Calculated properties

Compound; Symmetry; Functional; Remark; Total magnetic moment per atom [μB per atom]
Br₆Cu₂Mo; #12; r²SCAN+rVV10; -; 0.0
ordered CdSe₀.₅S₀.₅; #156; DFT-r2SCAN; -; 0.0
Ag₂₄PS₃₂Sb₇; #8; r²SCANh; -; 0.0
In₂SnTe; #122; r²SCANh; -; 0.0
PrAl2Si2; P-3m1; DFT-PBEsol; 4f moments left out; 0.0
Fe5Ni4; I4/mmm; DFT-r2SCAN; -; 1.9
HgPbSr; #186; r²SCAN+rVV10; -; 0.0
Cu₂O₂Sr; #141; DFT-PBEsol; -; 0.0
Na₂O₆SnTe; #14; DFT-r2SCAN; -; 0.0
Ca₂MoO₄; #61; DFT-HSE06; -; 0.0
SiB3; Imma; r²SCAN+rVV10; -; 0.0
Sc₂Te; #12; r²SCAN+rVV10; -; 0.0
AlCTa₃; #63; DFT-PBEsol; -; 0.0
Al; P63/mmc; DFT-r2SCAN; -; 0.0
ordered Ag₂Ga₀.₈₇₅Al₀.₁₂₅BS₄; #82; r²SCANh; -; 0.0
Ba6IrO2; C2/m; DFT-r2SCAN; the magnetic order is undecided; 0.1